Task: estimate the r2SCAN on r2SCAN+rVV10 geometries result for a surface Zn atom (bonded to 3 O, and to N of the adsorbate; 0.7 Å below the adsorbate-free surface's top heavy atom) beside the adsorbed product of the step O-H* + Hf(NMe2)4 → O-Hf(NMe2)3* + HNMe2 on hydroxylated wurtzite ZnO(0001) with a bridging OH density of 5.6 × 10¹⁴ cm⁻² (adsorbed at a surface density of 0.92 × 10¹⁴ per cm²) (remark: the slab has an unscreened polarization field; the product may have lower forms).
Answer: Bader atomic charge q(Zn) in the electronic ground state 1.33 e and net Bader charge of the core-ionized zinc atom, core-hole charge included 1.87 e